isolated slab with 6 metal-atom layers built from bulk P42/nmc HfO₂ in the (110) orientation, indexing cell 3.6 Å × 3.6 Å × 5.2 Å, H₂O uptake of 1 per 26 Å² per side
functional: r²SCAN+rVV10
remark: not checked against measurements; it may have no barrier to the lower form; sensitive to the arrangement of H; only metastable
change from the bulk in the spacing between cation layers 1 and 2 (counted from the face with the higher vacuum level): 2.3 %
change from the bulk in the spacing between cation layers 2 and 3 (counted from the face with the higher vacuum level): -0.1 %
change from the bulk in the spacing between cation layers 3 and 4 (counted from the face with the higher vacuum level): 0.5 %
change from the bulk in the spacing between cation layers 4 and 5 (counted from the face with the higher vacuum level): -0.1 %
change from the bulk in the spacing between cation layers 5 and 6 (counted from the face with the higher vacuum level): 1.5 %

unsupported (111) nanosheet comprising 5 cationic layers of orthorhombic Pca21-ZrO₂, polar c axis, coverage of 3 H₂O per 46 Å² on each face
functional: r²SCAN+rVV10
remark: not checked against measurements
change from the bulk in the spacing between cation layers 1 and 2 (counted from the polarization's positive face): 1.2 %
change from the bulk in the spacing between cation layers 2 and 3 (counted from the polarization's positive face): 0.9 %
change from the bulk in the spacing between cation layers 3 and 4 (counted from the polarization's positive face): 0.6 %
change from the bulk in the spacing between cation layers 4 and 5 (counted from the polarization's positive face): 0.3 %

isolated slab with 2 metal-atom layers built from bulk P42/nmc Hf₀.₅Zr₀.₅O₂ in the (101) orientation, 3.6 × 3.6 × 5.2 Å cell setting, Hf/Zr ordered in alternate layers, 4 O removed per 45 Å² of each surface and 2 F added per atom removed
functional: r²SCAN+rVV10
remark: not checked against measurements; the film left that phase as it relaxed, and what it became depends on the search; the phase may yet survive in DFT
change from the bulk in the spacing between cation layers 1 and 2 (counted from the surface, mean of both faces): 14.4 %

a free-standing (001) film of 6 cation layers cut from anatase (I41/amd) TiO2, 2×2 cell, with 6 H2O taken up on each face per 57 Å² cell
functional: r²SCAN+rVV10
remark: not checked against measurements; some molecules are loosely bound and turn easily; sensitive to the arrangement of H
change from the bulk in the spacing between cation layers 1 and 2 (counted from the face with the higher vacuum level): 0.0 %
change from the bulk in the spacing between cation layers 2 and 3 (counted from the face with the higher vacuum level): -0.2 %
change from the bulk in the spacing between cation layers 3 and 4 (counted from the face with the higher vacuum level): 0.0 %
change from the bulk in the spacing between cation layers 4 and 5 (counted from the face with the higher vacuum level): -0.3 %
change from the bulk in the spacing between cation layers 5 and 6 (counted from the face with the higher vacuum level): -0.5 %

a free-standing (001) film of 6 cation layers cut from θ (C2/m) Al2O3, indexed on a 11.8 × 2.9 × 5.6 Å cell, 2×1 cell, with 2 × (O replaced by NH) on each face per 34 Å² cell
functional: r²SCAN+rVV10
remark: not checked against measurements
change from the bulk in the spacing between cation layers 1 and 2 (counted from the surface, mean of both faces): 0.8 %
change from the bulk in the spacing between cation layers 2 and 3 (counted from the surface, mean of both faces): -0.3 %
change from the bulk in the spacing between cation layers 3 and 4 (counted from the surface, mean of both faces): -0.1 %